[r²SCAN + spin-orbit coupling] Ba2LuSbO6 in No. 225: magnitude of the valence-band spin splitting = 0.00 meV, k-linear spin-splitting coefficient of the valence band = 0.00 eV Å, spin-splitting energy ΔE (CB) = 0.00 meV, conduction-band spin-splitting constant α = 0.00 eV Å
[r²SCAN + spin-orbit coupling] SrSeO4 (strontium selenate) in No. 141: magnitude of the valence-band spin splitting = 0.00 meV, k-linear spin-splitting coefficient of the valence band = 0.00 eV Å, spin-splitting energy ΔE (CB) = 0.00 meV, conduction-band spin-splitting constant α = 0.00 eV Å
[r²SCAN + spin-orbit coupling] BaO2 (barium dioxide) in No. 14: magnitude of the valence-band spin splitting = 0.00 meV, k-linear spin-splitting coefficient of the valence band = 0.00 eV Å, spin-splitting energy ΔE (CB) = 0.00 meV, conduction-band spin-splitting constant α = 0.00 eV Å
[r²SCAN + spin-orbit coupling] NaYBr4 in No. 10: magnitude of the valence-band spin splitting = 0.00 meV, k-linear spin-splitting coefficient of the valence band = 0.00 eV Å, spin-splitting energy ΔE (CB) = 0.00 meV, conduction-band spin-splitting constant α = 0.00 eV Å
[r²SCAN + spin-orbit coupling] HgRe2O8 in No. 147: magnitude of the valence-band spin splitting = 0.00 meV, k-linear spin-splitting coefficient of the valence band = 0.00 eV Å, spin-splitting energy ΔE (CB) = 0.00 meV, conduction-band spin-splitting constant α = 0.00 eV Å
[r²SCAN + spin-orbit coupling] Ag3TeS3Cl in No. 160: magnitude of the valence-band spin splitting = 0.00 meV, k-linear spin-splitting coefficient of the valence band = 0.08 eV Å, spin-splitting energy ΔE (CB) = 13 meV, conduction-band spin-splitting constant α = 0.39 eV Å
[r²SCAN + spin-orbit coupling] C3H2CuN7 in No. 14: magnitude of the valence-band spin splitting = 0.00 meV, k-linear spin-splitting coefficient of the valence band = 0.00 eV Å, spin-splitting energy ΔE (CB) = 0.00 meV, conduction-band spin-splitting constant α = 0.00 eV Å
[r²SCAN + spin-orbit coupling] CsCdInBr6 in P312: magnitude of the valence-band spin splitting = 11 meV, spin-splitting energy ΔE (CB) = 0.00 meV
[r²SCAN + spin-orbit coupling] C17H13NOS2 in No. 2: magnitude of the valence-band spin splitting = 0.00 meV, k-linear spin-splitting coefficient of the valence band = 0.00 eV Å, spin-splitting energy ΔE (CB) = 0.00 meV, conduction-band spin-splitting constant α = 0.00 eV Å
[r²SCAN + spin-orbit coupling] CsAu2F7 in No. 15: magnitude of the valence-band spin splitting = 0.00 meV, k-linear spin-splitting coefficient of the valence band = 0.00 eV Å, spin-splitting energy ΔE (CB) = 0.00 meV, conduction-band spin-splitting constant α = 0.00 eV Å
[r²SCAN + spin-orbit coupling] Sr2ZnAsP in No. 11: magnitude of the valence-band spin splitting = 0.00 meV, k-linear spin-splitting coefficient of the valence band = 0.00 eV Å, spin-splitting energy ΔE (CB) = 0.00 meV, conduction-band spin-splitting constant α = 0.00 eV Å
[r²SCAN + spin-orbit coupling] RbLi3Pa4O12 in Im-3: magnitude of the valence-band spin splitting = 0.00 meV, k-linear spin-splitting coefficient of the valence band = 0.00 eV Å, spin-splitting energy ΔE (CB) = 0.00 meV, conduction-band spin-splitting constant α = 0.00 eV Å